Simulation summary

According to r2SCAN on HSE06 geometries, interstitial vanadium (V, which isn't a vacancy) in diamond cubic Si (Fd-3m) (charge +1, spin 2, about D2d symmetry, nucleus: Si with 4 Si at 2.35 to 2.42 Å and 1 V at 2.75 Å, 2.75 Å from the atom with the most spin, mean of 2 alike) (remark: the ground state is unsure) has a net spin on the atom (in its Voronoi cell) of 0.082 electrons.